{"formula": "Al1 B5 N6", "sg": "P3m1", "case": "10 GPa", "xc": "DD-RSH-CAM", "calculated band gap [eV]": 5.5}
{"formula": "Pb2 S3 Sn1", "sg": "Immm", "xc": "SG4", "volume per atom [Å^3/atom]": 25}